First-principles data

## Sc4InBiN2 in Amm2
BEEF-vdW results
electronic DOS in a window of about ±0.4 eV centered on the Fermi energy: 0.494 states/eV per atom

## MgTeMoO6 in P21212, sheet, 2 layers
r2SCAN results
direction-averaged hole mass m$_{h}$ (harmonic mean): 3.048 mₑ

## AlB$_{3}$N$_{4}$ in R3m, rhombohedral
r2SCAN results
calculated maximum bandgap in the neighbourhood of the Fermi energy: 3.578 eV
calculated E$_{LUMO}$ − E$_{HOMO}$: 3.578 eV

## ordered Rb$_{0.5}$K$_{0.5}$Au (010) in Amm2, orthorhombic, 14.1 Å thin film
r2SCAN results
work function φ: 2.38 eV

## ZrVCu2Ge4 in P4mm, Al substituting for Ge (next to 4 Cu and 4 V), 1 in 16
PBEsol results
substitution energy: -0.04 eV

## K$_{3}$Na$_{3}$Pt$_{3}$SbTe$_{5}$ in Cm, monoclinic, near configuration
PBEsol results
remark: doubtful: the reference from which the result counts may be unsound
pairwise interaction energy ΔE$_{int}$ (positive = repulsive): -0.258 eV

## kyanite (Al$_{2}$SiO$_{5}$) in P$\bar{1}$, triclinic, Pb incorporated on the Si sublattice (site 2 of 2), 1 in every 4 substituted
DSH results
calculated maximum bandgap in the neighbourhood of the Fermi energy: 6.770 eV
calculated E$_{LUMO}$ − E$_{HOMO}$: 6.770 eV
expt.: undoped Al2SiO5 (kyanite, P-1): band gap = 9.4 eV (300 K, normal-incidence specular reflectance)

## Cs$_{2}$Rb$_{2}$RhO$_{4}$ in Cm, monoclinic
LDA results
remark: doubtful: it includes the strain energy of another functional's geometry
ΔE$_{f}$: -1.30 eV/atom

## Cu$_{4}$MnSe$_{4}$ in I$\bar{4}$2m, tetragonal
r2SCAN results
ΔE$_{f}$: -0.35 eV/atom

## MgSc$_{3}$Au$_{2}$ in P4/mmm, tetragonal, neutral Mg-on-Sc antisite defect (14-fold site), 54-atom cell, μ$_{i}$ = μ$_{i}$(pure element)
r2SCAN results
formation energy E$_{f}$: 0.31 eV

## Mg2Cd3SSe4 in R3m, (11-20) surface, 4.2 Å film
PBEsol results
specific surface energy: 0.35 J/m²

## RuPtAl$_{4}$ in R$\bar{3}$m, rhombohedral, neutral Ru-on-Al antisite defect (10-fold site), 24-atom cell, μ$_{i}$ = μ$_{i}$(pure element)
PBEsol results
formation energy E$_{f}$: 1.77 eV

## In$_{3}$GaSe$_{2}$S$_{2}$ in P3m1, trigonal, Sn incorporated on the In sublattice (site 4 of 6), 1 in every 18 substituted
rVV10 results
substitution energy: 1.03 eV

## Ga4TeSe3 in Pmn21, Br substituting for Te, 1 in 4
r2SCAN+D3(BJ) results
remark: doubtful
substitution energy: 0.44 eV

## La4PdPtN4 in Cmmm
r2SCAN results
ΔE$_{f}$: -1.45 eV/atom

## MnNiSn in F$\bar{4}$3m, cubic
SevenNet-0 (machine-learned potential) results
lowest optical-branch frequency at the BZ center (negative for an imaginary mode): 163.0 cm-1

## orthorhombic SrGe$_{2}$, Ba incorporated on the Sr sublattice (9-fold site), 1 in every 8 substituted
HSE06 results
remark: doubtful: it includes the strain energy of another functional's geometry
substitution energy: -0.01 eV

## chalcopyrite CuGaS2 in I-42d, Pb substituting for Ga, 1 in 8
r2SCAN results
unit cell dimension a: 5.359 angstrom
c-axis length: 10.71 angstrom
average nearest-neighbor distance at the 4-coordinate dopant site: 2.653 angstrom
per-atom volume change ΔV/V$_{0}$: 3.376 %

## ordered Hf$_{0.4}$Zr$_{0.6}$N in I4/mmm, tetragonal
r2SCAN+SOC results
remark: doubtful: it includes the strain energy of another functional's geometry
ΔE$_{f}$: -1.92 eV/atom

## Hf$_{6}$RuIn$_{2}$ in P$\bar{6}$2m, hexagonal, Ga incorporated on the In sublattice, 1 in every 6 substituted
r2SCAN+SOC results
electronic DOS in a window of about ±0.4 eV centered on the Fermi energy: 0.946 states/eV per atom

## YSc3In2N6 in P-3m1, Ge substituting for In, 1 in 8
PBEsol results
substitution energy: 0.85 eV

## full-Heusler FeCo$_{2}$Ge
r2SCAN+rVV10 results
electronic DOS in a window of about ±0.4 eV centered on the Fermi energy: 0.250 states/eV per atom
spin polarization near E$_{F}$: 18.48 %
maximum local spin moment: 3.138 Bohr magnetons

## BaAu$_{2}$In in R$\bar{3}$m, rhombohedral, neutral interstitial In, cell size N$_{atoms}$ = 32
PBEsol results
electronic DOS in a window of about ±0.4 eV centered on the Fermi energy: 0.538 states/eV per atom

## Rh6BSn4 in P63/mmc, neutral Sn vacancy (site 1 of 3), 44-atom cell, from the pure elements
PBEsol results
formation energy E$_{f}$: 3.77 eV